Computed values

With LAK on r²SCAN geometries, we obtain for an O atom (bonded to 2 Ga and 1 Zn; 3.14 Å from the defect) at an O vacancy holding one H (charge -1; as H on metal; the missing O was bonded to 2 In, 1 Ga and 1 Zn; nearest metals Zn at 1.8 Å, Ga at 1.9 Å, In at 2.0 Å, In at 2.6 Å and In at 3.8 Å) in a-InGaZnO4 (low density, 5.24 g/cc) (remark: such values missed their lab check; a learned potential made the glass; it may ionize in a larger cell; metals trap two of the electrons, and in HSE06 such forms are almost never as stable as charge +1) a ¹⁷O NMR quadrupolar coupling parameter C_Q of 4.53 MHz.